First-principles data

crystal, space group, functional, result
W₅V₆Nb, "Immm, orthorhombic", r²SCAN, interband contribution to ε2 at 3 eV 21; interband contribution to ε2 at 5 eV 23
ScCaSb, "I4/mmm, tetragonal", r2SCAN+rVV10, interband contribution to ε2 at 3 eV 11; interband contribution to ε2 at 5 eV 7.8
Ni2AgZn9, P4/mmm, r²SCAN, interband contribution to ε2 at 3 eV 13; interband contribution to ε2 at 5 eV 5.0
IrRh₂W, "Ama2, orthorhombic", r²SCAN, interband contribution to ε2 at 0.5 eV 61; interband contribution to ε2 at 0.75 eV 46; interband contribution to ε2 at 1 eV 36; interband contribution to ε2 at 1.25 eV 31; interband contribution to ε2 at 1.5 eV 32; interband contribution to ε2 at 2 eV 43
Zn₃Pd₂Zr₂, "C2/m, monoclinic", r²SCAN, interband contribution to ε2 at 0.5 eV 60; interband contribution to ε2 at 0.75 eV 52; interband contribution to ε2 at 1 eV 40; interband contribution to ε2 at 1.25 eV 33; interband contribution to ε2 at 1.5 eV 27; interband contribution to ε2 at 2 eV 17
Zn₅AgPd, "Imma, orthorhombic", r²SCAN, interband contribution to ε2 at 3 eV 11; interband contribution to ε2 at 5 eV 4.6
AuSb₃, "R3̄m, rhombohedral", r2SCAN+rVV10, interband contribution to ε2 at 3 eV 4.5; interband contribution to ε2 at 5 eV 2.1
AgZr₆C₄, "Cmcm, orthorhombic", r²SCAN, interband contribution to ε2 at 0.5 eV 61; interband contribution to ε2 at 0.75 eV 43; interband contribution to ε2 at 1 eV 32; interband contribution to ε2 at 1.25 eV 22; interband contribution to ε2 at 1.5 eV 14; interband contribution to ε2 at 2 eV 13
Ca3ZnGa, Cmcm, r²SCAN, interband contribution to ε2 at 3 eV 6.1; interband contribution to ε2 at 5 eV 4.3
Au₄CaSb, "F4̄3m, cubic", r²SCAN, interband contribution to ε2 at 3 eV 19; interband contribution to ε2 at 5 eV 7.0
In₂PtPd₈, "C2/m, monoclinic", r²SCAN, interband contribution to ε2 at 0.5 eV 104; interband contribution to ε2 at 0.75 eV 62; interband contribution to ε2 at 1 eV 42; interband contribution to ε2 at 1.25 eV 31; interband contribution to ε2 at 1.5 eV 25; interband contribution to ε2 at 2 eV 18
PtSr₂, "C2/m, monoclinic", r2SCAN+rVV10, interband contribution to ε2 at 0.5 eV 42; interband contribution to ε2 at 0.75 eV 32; interband contribution to ε2 at 1 eV 24; interband contribution to ε2 at 1.25 eV 17; interband contribution to ε2 at 1.5 eV 13; interband contribution to ε2 at 2 eV 7.7